| compound | symmetry | system | theory | remark | result |
|---|---|---|---|---|---|
| Ru2Al3 | I4/mmm | La on Ru's site | RPBE on r2SCAN geometries | not checked against measurements | solution energy (against bulk La and bulk Ru) 4.20 eV |
| bare non-crystalline Al2O3 | - | one impact of a neutral 25 eV Ar atom, incident along the normal, on a line that passes 0.83 Å from O 1.5 Å below the top and 1.21 Å from Al 1.9 Å below the top, slab at 0 K, depths below the host's highest atom, negative above it | r2SCAN molecular dynamics | one trajectory, not a mean; a learned potential made the glass | gain in potential energy (at 1.2 fs) -0.02 eV; gain in potential energy (at 7.1 fs) 0.20 eV; gain in potential energy (at 13.1 fs) 2.04 eV; gain in potential energy (at 19.7 fs) 7.81 eV; gain in potential energy (at 21.2 fs) 8.65 eV; gain in potential energy (at 30.4 fs) 11.05 eV |